Computed values

Formula, Symmetry, Theory, Result
VBa₃O₅, I4/mcm, r2SCAN+U, density 5.74 g cm⁻³; formation energy with respect to competing phases -7 meV/atom
Li₃SeF, Pm3̄m, DFT-r2SCAN, density 3.17 g cm⁻³; formation energy with respect to competing phases 62 meV/atom; E_coh per atom 3.69 eV/atom